* ordered ZrS₀.₅Se₁.₂₅Te₀.₂₅ (#156), -1.5% biaxial strain in the (0001) plane: r²SCAN+D3(BJ) N(E) within ~0.4 eV of EF 0.178 states/eV per atom, strain energy per atom 4.826 meV/atom, average in-plane stress (tensile positive) -1.979 GPa
* Ba-Co-Ni-Ga compound Ba₄CoNi₃Ga₈ (#8): HSEsol N(E) within ~0.4 eV of EF 0.497 states/eV per atom
* titanium aluminum gallium nitride Ti₆AlGa₂N₃ (#12): r²SCAN+SOC N(E) within ~0.4 eV of EF 0.439 states/eV per atom
* La-In compound La₄In₃ (#148): HISS N(E) within ~0.4 eV of EF 0.776 states/eV per atom
* niobium titanium germanide Nb₃Ti₄Ge₄ (#71): N12 N(E) within ~0.4 eV of EF 0.778 states/eV per atom
* Ni-Cu-Sn compound Ni₄Cu₅Sn₃ (#156), +0.5% biaxial strain in the (11-20) plane: r²SCAN N(E) within ~0.4 eV of EF 0.453 states/eV per atom, strain energy per atom 0.477 meV/atom, average in-plane stress (tensile positive) 1.151 GPa
* HfW₄Si₃C₈ (#156), -1.5% biaxial strain in the (0001) plane: GGA-PBEsol N(E) within ~0.4 eV of EF 0.423 states/eV per atom, strain energy per atom 6.975 meV/atom, average in-plane stress (tensile positive) -6.325 GPa
* ordered VMo₀.₅W₀.₅S₄ (#25): LDA N(E) within ~0.4 eV of EF 0.525 states/eV per atom